Calculated properties

At the HSE06 level, oxygen vacancy near the interface of silicon (001) with Si4O5N2 (a-Si4O5N2 side, 4.8 Å from interface 2, site with 2 Si nearest neighbors) (remark: one site in one model; the carrier is trapped on other atoms nearby; its rebonding leaves an atom further out short of a bond) shows a d(Si–Si), shortest across the vacancy in the +1 charge state of 5.08 Å and a maximum on-site spin moment from Hirshfeld partitioning, on Si, charge state +1 of 0.50 μ_B.